Simulation summary

With HSE06, we obtain for Re replacing Al in wurtzite AlN (space group P6<sub>3</sub>mc, No. 186) (net spin 0 μB at charge 0 and 1 μB at charge -1, in a metastable form at charge -1) (remark: such values missed their lab check) a relaxation energy in charge state 0, from the equilibrium geometry of charge state -1 of 0.77 eV, a Huang–Rhys S of the final charge state 0 after a vertical transition at the geometry of charge state -1 of 14, an effective harmonic phonon energy of the q = 0 potential energy curve in the 0/-1 configuration coordinate diagram of 46 meV, a relaxation energy in charge state -1, from the equilibrium geometry of charge state 0 of 0.69 eV, a Huang–Rhys S of the final charge state -1 after a vertical transition at the geometry of charge state 0 of 14 and an effective harmonic phonon energy of the q = -1 potential energy curve in the 0/-1 configuration coordinate diagram of 41 meV. With DD-r2SCAN, we obtain for the Ca-Mn pair (Ca<sub>Ga</sub>–Mn<sub>Ga</sub>) in wurtzite GaN (space group P6<sub>3</sub>mc, No. 186) (net spin 4 μB at charge -1 and 5 μB at charge -2) (remark: the pair isn't bound at some charges; such values missed their lab check) a relaxation energy in charge state -1, from the equilibrium geometry of charge state -2 of 0.70 eV, a Huang–Rhys S of the final charge state -1 after a vertical transition at the geometry of charge state -2 of 13, an effective harmonic phonon energy of the q = -1 potential energy curve in the -1/-2 configuration coordinate diagram of 49 meV, a relaxation energy in charge state -2, from the equilibrium geometry of charge state -1 of 0.76 eV, a Huang–Rhys S of the final charge state -2 after a vertical transition at the geometry of charge state -1 of 15 and an effective harmonic phonon energy of the q = -2 potential energy curve in the -1/-2 configuration coordinate diagram of 47 meV. Calculations on W replacing Al in sapphire (Al<sub>2</sub>O<sub>3</sub>) (net spin 3 μB at charge 0 and 2 μB at charge -1) with HSE06 (remark: a lower electronic state was found; a lower state was found; such values missed their lab check) yield a relaxation energy in charge state 0, from the equilibrium geometry of charge state -1 of 1.46 eV, a Huang–Rhys S of the final charge state 0 after a vertical transition at the geometry of charge state -1 of 29, an effective harmonic phonon energy of the q = 0 potential energy curve in the 0/-1 configuration coordinate diagram of 42 meV, a relaxation energy in charge state -1, from the equilibrium geometry of charge state 0 of 1.19 eV, a Huang–Rhys S of the final charge state -1 after a vertical transition at the geometry of charge state 0 of 24 and an effective harmonic phonon energy of the q = -1 potential energy curve in the 0/-1 configuration coordinate diagram of 39 meV. With r2SCAN, we obtain for As replacing O in monoclinic ZrO<sub>2</sub> (space group P2<sub>1</sub>/c, No. 14) (on the O site with 3 Zr neighbours at a mean 2.09 Å, net spin 1 μB at charge +6 and 0 μB at charge +5, in a metastable form at charge +6) (remark: it has rearranged away from the named sites; one charge is never the lowest (negative U); an unsure charge correction; one charge would lose its carrier to a band; from an extrapolated curve; such values missed their lab check) a relaxation energy in charge state +6, from the equilibrium geometry of charge state +5 of 0.84 eV and a Huang–Rhys S of the final charge state +6 after a vertical transition at the geometry of charge state +5 of 21. With DD-r2SCAN, we obtain for Ni replacing Hf in hafnon (HfSiO<sub>4</sub>) (net spin 3 μB at charge -1 and 2 μB at charge -2) (remark: such values missed their lab check) a relaxation energy in charge state -1, from the equilibrium geometry of charge state -2 of 0.90 eV, a Huang–Rhys S of the final charge state -1 after a vertical transition at the geometry of charge state -2 of 16, an effective harmonic phonon energy of the q = -1 potential energy curve in the -1/-2 configuration coordinate diagram of 47 meV, a relaxation energy in charge state -2, from the equilibrium geometry of charge state -1 of 0.93 eV, a Huang–Rhys S of the final charge state -2 after a vertical transition at the geometry of charge state -1 of 16 and an effective harmonic phonon energy of the q = -2 potential energy curve in the -1/-2 configuration coordinate diagram of 47 meV. Calculations on Ru replacing Ti in antiferrodistortive SrTiO<sub>3</sub> (net spin 1 μB at charge -1 and 0 μB at charge -2) with HSE06 (remark: depends on the cell's size; may include a distortion of the host itself; such values missed their lab check) yield a relaxation energy in charge state -1, from the equilibrium geometry of charge state -2 of 0.64 eV, a Huang–Rhys S of the final charge state -1 after a vertical transition at the geometry of charge state -2 of 12, an effective harmonic phonon energy of the q = -1 potential energy curve in the -1/-2 configuration coordinate diagram of 37 meV, a relaxation energy in charge state -2, from the equilibrium geometry of charge state -1 of 0.63 eV, a Huang–Rhys S of the final charge state -2 after a vertical transition at the geometry of charge state -1 of 12 and an effective harmonic phonon energy of the q = -2 potential energy curve in the -1/-2 configuration coordinate diagram of 37 meV. With DD-r2SCAN, we obtain for Ge replacing La in hexagonal La<sub>2</sub>O<sub>3</sub> (space group P-3m1, No. 164) (net spin 0 μB at charge +1 and 1 μB at charge 0) (remark: one charge is never the lowest (negative U); from an extrapolated curve; such values missed their lab check) a relaxation energy in charge state 0, from the equilibrium geometry of charge state +1 of 1.70 eV and a Huang–Rhys S of the final charge state 0 after a vertical transition at the geometry of charge state +1 of 49. Calculations on N replacing O in zircon (ZrSiO<sub>4</sub>) (net spin 1 μB at charge +4 and 2 μB at charge +3) with r2SCAN (remark: it has rearranged away from the named sites; the same atoms are lower as another defect; one charge is never the lowest (negative U); such values missed their lab check) yield a relaxation energy in charge state +3, from the equilibrium geometry of charge state +4 of 0.34 eV.